Simulation summary

crystal	space group	case	functional	remark	result
wurtzite ZnO	-	substitutional F impurity at the O site, charge state +1	r²SCAN	-	mean QTAIM charge q(Zn) of 4 atoms 2.2 Å from the centre of the defect 1.28 e; mean QTAIM charge q(O) of 11 atoms 3.2 Å from the centre of the defect -1.27 e
Mo (110), bare	-	reaction Mo(NtBu)2(NMe2)2 → Mo(NtBu)2(NMe2)* + NMe2* (Mo(NtBu)2(NMe2)2 = bis(tert-butylimido)bis(dimethylamido)molybdenum) at a full inhibitor layer of trimethoxy(propyl)silane (bound by Si(nPr)(OMe)3 → SiC5H13O2* + CH2O* + ½ H2; 2.0 per nm²), 1.54 nm² supercell	r²SCAN+rVV10	not checked against measurements; the inhibitors move aside, over an unknown barrier	transition-state energy referenced to the reactants at infinite separation 1.84 eV; activation barrier from the adsorbed state 2.74 eV; TS energy on the inhibited surface relative to that on the uninhibited surface, each at its best site 6.49 eV
gas-phase reaction InCl(OH)2 → InCl(OH) + OH	-	-	a collision-limit estimate on ωB97M(2)//PBE0-D3(BJ)	not checked against measurements	upper-bound log10 k(p→∞) at 200 °C, with k in s⁻¹ -20.3; upper-bound log10 k(p→∞) at 300 °C, with k in s⁻¹ -13.6; upper-bound log10 k(p→∞) at 400 °C, with k in s⁻¹ -8.9
otherwise H-covered Si(001)-2×1, with one Ga atom in the nearest like top site that isn't bonded to the site	-	reaction Cl* + H* → HCl(g) (recombinative desorption) at the two atoms of one dimer (Si-Cl and Si-H), no H on Ga, 2.36 nm² cell	HSE06-D3(BJ)//r²SCAN+rVV10	r2SCAN+rVV10 missed its lab check on barriers; the saddle may be that of another motion	activation barrier 2.71 eV; Ea,rev (from adsorbed products) 0.02 eV; maximum uphill energy along the full pathway through desorption, from any state to any later one 2.99 eV
low-density amorphous InGaZnO₄ (4.75 g/cm³)	-	O atom (bonded to 1 Ga and 2 Zn; to 1 In, 1 Ga and 2 Zn without the defect; 3.61 Å from the defect) at interstitial H (charge -1; as a hydroxyl; nearest metals Ga at 2.3 Å, Zn at 2.5 Å, Ga at 2.7 Å, Ga at 2.8 Å and Zn at 3.0 Å)	LAK on r²SCAN geometries	such values missed their lab check; a learned potential made the glass; it may ionize in a larger cell; metals trap two of the electrons, and in HSE06 such forms are almost never as stable as charge +1; includes a lasting rearrangement of the glass	¹⁷O NMR quadrupolar coupling parameter C_Q 2.79 MHz
amorphous phase of SiO₂	-	one NH3 molecule	transition-state theory on rev-vdW-DF2 on r²SCAN+rVV10 geometries	not checked against measurements; a learned potential made the glass; may hold only below about 10^3 Pa; uncertain by an order of magnitude or more; a real film may be far more permeable; in some cells a lower path may be missing	log10 permeability in mol/(m s Pa) at 25 °C (dilute-gas limit, median of 5 cells) -20.2
the reaction SiI2* → SiI* + I* on Si-terminated C54-TiSi2(111) precovered with 17.6 Si per nm²	-	1.36 nm² cell	harmonic transition-state theory on optB88-vdW//rev-vdW-DF2	the same calculation in rev-vdW-DF2 missed its lab check on clean surfaces' barriers; the layer has a lower arrangement that the search missed; the surface itself rearranges; the layer rearranges into a lower form than its reference; the search may have missed a lower arrangement of the layer	log10 of the fraction of gas-phase collisions with the surface that lead to reaction at 300 °C 0.0
amorphous oxide with a metal composition of In:Ga:Zn = 10:1:1	-	O atom (bonded to 3 In and 1 Zn; 3.09 Å from the defect) at interstitial H (charge -1; as a hydroxyl; nearest metals Zn at 2.5 Å, In at 2.6 Å, In at 2.7 Å, In at 3.4 Å and In at 3.6 Å)	r²SCAN	such values missed their lab check; a learned potential made the glass; it may ionize in a larger cell; metals trap two of the electrons, and in HSE06 such forms are almost never as stable as charge +1; includes a lasting rearrangement of the glass	¹⁷O NMR quadrupolar coupling parameter C_Q -2.97 MHz; quadrupolar asymmetry parameter ηQ 0.75
Co(CH3N(CH2)CH2CH2N(CH3)CH3) adsorbed on Si-terminated CoSi2(111)	-	-	rev-vdW-DF2	-	length of the C–C bond in the adsorbed state 1.53 Å
free-standing (010) slab of antipolar orthorhombic (Pbca) ZrO₂ with 5 cation layers	-	indexing cell: 10.1 × 5.3 × 5.1 Å, adsorbates: none	r²SCAN+rVV10	this method missed its lab check	(d_1,2 − d_bulk)/d_bulk for cation planes numbered from the surface (mean over both sides of the slab) -4.1 %; (d_2,3 − d_bulk)/d_bulk for cation planes numbered from the surface (mean over both sides of the slab) 0.7 %
amorphous In-Ga-Zn oxide (In:Ga:Zn = 5:1:6)	-	Zn atom (bonded to 4 O; 3.37 Å from the defect) at interstitial H (charge +1; as a hydroxyl; nearest metals Zn at 2.4 Å, Zn at 2.5 Å, In at 2.5 Å, Zn at 2.5 Å and Ga at 2.6 Å)	LAK on r²SCAN geometries	such values missed their lab check; a learned potential made the glass	⁶⁷Zn quadrupole coupling constant (C_Q) 14.1 MHz
YRh₃Si₂	Imma, #74	structure optimized with r2SCAN, axes chosen so that b > a > c	r²SCAN + spin-orbit coupling + Boltzmann transport with a constant mean free path	not checked against measurements	transverse orbital magnetoresistance Δρ/ρ at Bλ = 100 T nm (averaged over three axes) 2.1 %; transverse orbital magnetoresistance Δρ/ρ at Bλ = 1000 T nm (averaged over three axes) 69 %; longitudinal orbital MR ratio [ρ(B) − ρ(0)]/ρ(0) at Bℓ = 100 T nm, three-axis mean 0.78 %; longitudinal orbital MR ratio [ρ(B) − ρ(0)]/ρ(0) at Bℓ = 1000 T nm, three-axis mean 14 %
Si dangling bond (backed by two Si and one O) near the interface of SiO2 on Si(001) (model 3)	-	0.7 Å into the Si from interface 2, total charge +1, reaction: Si-H + H on an anion → bare Si + H2	r²SCAN + harmonic transition-state theory	one path at one site in one model; the H2 is bound to the site; only H's modes are counted; no tunnelling; the same calculation in HSE06 missed its lab check	hydrogen/deuterium rate ratio of the forward reaction at 125 °C 2.4; hydrogen/deuterium rate ratio of the forward reaction at 400 °C 1.8
anatase TiO₂	I4₁/amd, #141	substitutional W impurity at the Ti site	HSE	a further charge may be stable	maximum stable charge state 2 e; lowest thermodynamically stable charge state 0.00 e
the reaction Si2* → 2 Si* on Al/Rh-terminated RhAl(110)	-	-	harmonic transition-state theory on RPBE//rev-vdW-DF2	an adsorbate's atoms are at most weakly bonded to each other	log10(k1/s⁻¹), forward step, T = 200 °C 11.6; log10(k1/s⁻¹), forward step, T = 300 °C 11.8; log10(k1/s⁻¹), forward step, T = 400 °C 11.9
Cu	Fm-3m	free-standing 0.62 nm thick (111) film, 3 atomic layers, with 9 Cl atoms/nm² adsorbed in an ordered layer on the top face, 300 K, current along [1-21]	PBEsol on rescaled r²SCAN geometries	not checked against measurements; the adsorbed atoms are so close that they probably repel and overlap	G_ball/W 8.71 G₀/nm; area-specific ballistic conductance G_bal/A 1.09 ×10¹⁵ S/m²; ballistic conductance per unit area relative to bulk 0.962; electrical conductivity normalized to the bulk value for the same constant relaxation time 0.808; ballistic conductance normalized to the clean-film value in the same crystallographic direction 0.908
the reaction AlCpCl2* → AlCpCl* + Cl* on Al-terminated γ-TiAl(110)	-	-	optB88-vdW//rev-vdW-DF2	the same calculation in rev-vdW-DF2 missed its lab check; the top lies below the separated reactants or products	forward activation barrier from the adsorbed reactant 0.14 eV; apparent activation barrier, referenced to the gas-phase reactant -1.92 eV
W (110), bare	-	reaction C6H6N* + H2 → aniline + H* at a full inhibitor layer of aniline (bound by aniline → C6H6N* + ½ H2; 2.0 per nm²), 1.48 nm² supercell	RPBE//r²SCAN+rVV10	r2SCAN+rVV10 missed its lab check on layers' densities and losses; a barrierless path may exist; the saddle covers only part of the step	transition-state energy referenced to the reactants at infinite separation 0.22 eV; greatest barrier out of a local minimum on the reaction path 1.10 eV
cubic BAs	F-43m	Cl on As's site, neutral, 2 unpaired electrons, 1e20 defects/cm³	PBEsol (partly with r²SCAN force constants) + T-matrix and Boltzmann transport	the same calculation in r2SCAN missed its lab check; leaves out scattering by the defect's spin or reorientation; from a small supercell, whose images affect the defect strongly	lattice thermal conductivity κL at 300 K in the mass-only approximation for defect scattering 274 W/m-K; lattice thermal conductivity κL at 300 K including only the force-constant perturbation of the defect 117 W/m-K
clean Y₂O₃(111) slab with the bixbyite structure	-	reaction Y* + HCOOH(g) → Y(HCOO)* + H* (on O) at a top Y atom (originally bonded to 5 O), 1.94 nm² surface cell	r²SCAN+rVV10	not checked against measurements; a state may be metastable	reaction energy of the ligand's uptake -2.78 eV
Al at an Ru site in a-Ru₄₆W₂₈N₂₆	-	averaged over sites	RPBE on r²SCAN geometries	not checked against measurements; a learned potential made the glass; only 2 sites gave a value	energy of substitution with Al and Ru chemical potentials taken from the bulk elements -1.18 eV
amorphous oxide with a metal composition of In:Ga:Zn = 5:1:3	-	O atom (bonded to 1 Ga and 2 Zn; 2.90 Å from the defect) at interstitial H (charge -1; as H on metal; nearest metals In at 2.0 Å, In at 2.1 Å, In at 2.3 Å, Zn at 2.8 Å and Ga at 3.4 Å)	r²SCAN	such values missed their lab check; a learned potential made the glass; usually not the lowest form at this charge	¹⁷O NMR quadrupolar coupling parameter C_Q 4.77 MHz; quadrupolar asymmetry parameter ηQ 0.55
amorphous oxide with a metal composition of In:Ga:Zn = 1:1:2	-	Zn atom (bonded to 4 O; 3.44 Å from the defect) at an O vacancy holding two H (charge 0; as two H on metals; the missing O was bonded to 3 In and 1 Zn; nearest metals In at 2.1 Å, Zn at 2.3 Å, In at 2.5 Å, In at 2.6 Å and Zn at 3.4 Å)	r²SCAN	not checked against measurements; a learned potential made the glass; includes a lasting rearrangement of the glass; with the core hole its sign may differ	initial-state Zn 1s binding energy relative to the average for zinc in the defect-free film 0.36 eV; initial-state contribution to the Zn 1s binding energy shift, referenced to the same atom with no defect present -0.43 eV
the reactant complex of the gas-phase abstraction Ru(C2H5)Cp(CO)2 + OH → Ru(CH3CH)Cp(CO)2 + H2O	-	doublet	ωB97M-V//ωB97X-D3(BJ)	not checked against measurements	298 K enthalpy referenced to the isolated reactants -11.5 kJ mol⁻¹